DFT results

formula; case; theory; remark; transition level above valence band of amorphous InGaZnO4 (+2/0) [eV]
an O vacancy with added S near the interface of amorphous SiO2 on amorphous InGaZnO4 (model 2); 1.2 Å into the amorphous InGaZnO4 from interface 1; HISS; "one site in one model; includes a wider rearrangement of the stack; its depth differs with its charge; the same calculation in HSE06 missed its lab check"; 1.99